Calculations on an In2Se(0001) slab (P63/mmc) (film thickness 5.6 Å) with LDA (remark: doubtful: it includes the strain energy of another functional's geometry) yield a surface energy of 0.37 J/m2.

Calculations on the Zr_{Hf} defect in Hf2CSn (R-3m) (1/14 substitution) with r2SCAN yield a density of states within about 0.4 eV of the Fermi level of 0.428 states/eV per atom.

Calculations on Se substituting for S in CdI2-type SiS2 (P-3m1) (5.56% Se) with HSE06+D3 yield a lattice constant a of 3.268 Å, a lattice constant c of 5.989 Å, a mean distance from the doped site to its 3 nearest neighbours of 2.407 Å and a change in volume per atom of 1.006 %.

With PBEsol, we obtain for MnPdTe4 (C2/m) a bulk modulus of 51 GPa.